Q: What does r2SCAN give for rhombohedral barium zirconium iridium oxide Ba<sub>4</sub>ZrIr<sub>2</sub>O<sub>12</sub> (R-3m)?
A: The gain of a spin spiral over the lowest collinear order is 1.6 meV per magnetic atom, the twist of the spin spiral is 232 ° per nm, the period of the spin spiral is 16 Å and the angle from collinear of the spiral's nearest spins that turn is 67 °.

Q: What does r2SCAN give for monoclinic calcium lanthanum nitride Ca<sub>3</sub>La<sub>2</sub>N<sub>4</sub> (Cm)?
A: The volume is 19.3 Å³ per atom.

Task: estimate the r²SCAN+rVV10 result for ScAg3Sb2 (P4mm).
Answer: energy of formation -0.33 eV per atom

Task: estimate the r2SCAN result for rhombohedral Ti-Ta-V-Cr compound TiTa<sub>2</sub>VCr<sub>5</sub> (R-3m).
Answer: volume 13.7 Å³ per atom

Task: estimate the r2SCAN result for hexagonal aluminum niobium nitride AlNbN<sub>2</sub>(10-13) (P6<sub>3</sub>/mmc).
Answer: surface energy 2.82 J/m²

Task: estimate the HSE06 result for LiFeAlH6 (P312).
Answer: calculated least direct gap 3.82 eV

Task: estimate the r²SCAN+U+rVV10 result for Mg2MnSnO6 (P63/mcm).
Answer: energy of formation -2.20 eV per atom

Q: What does r2SCAN give for P2O3F4 (C2/c)?
A: The volume is 15.1 Å³ per atom.

Q: What does r2SCAN give for TiZnSn6 (Aea2) (remark: the magnetic order is undecided)?
A: The net moment is 0.00 μB per atom.

Task: estimate the r²SCAN+rVV10 fit to orders result for monoclinic Cr<sub>2</sub>SeSI<sub>2</sub> (P2<sub>1</sub>/m).
Answer: magnon bandwidth by the fit to orders 89 meV, Curie-Weiss temperature by the fit to orders 364 K, mean-field Curie temperature by the fit to orders 364 K and spin-wave stiffness by the fit to orders 122 meV Å²

Q: What does r2SCAN give for monoclinic La<sub>2</sub>PNSe<sub>4</sub> (P2<sub>1</sub>/c)?
A: The energy of formation is -1.46 eV per atom.

Task: estimate the r2SCAN result for triclinic gallium molybdenum oxide GaMo<sub>3</sub>O<sub>6</sub> (P-1).
Answer: net moment 0.01 μB per atom